Simulation summary

La$_{5}$NS$_{4}$ in I4/mmm, (110) facet, film 8.6 angstroms in thickness
functional: MS1
vacuum work function: 1.91 eV

La3Pd2Au3 in Cmcm, (110) surface, 7.7 Å film
functional: DFT-LDA
remark: doubtful: it includes the strain energy of another functional's geometry
surface formation energy: 1.28 J/m2